We ran DFT (PBEsol) on TiNbO4 (I-4m2) (+1.6% biaxial strain parallel to (001), zero out-of-plane strain) and found that its density of states N(E) averaged over approximately E_F ± 0.2 eV is 0.619 states/eV per atom, its electron spin polarization in an energy window around E_F is 71.03 % and its largest on-site spin moment is 0.362 μ_B.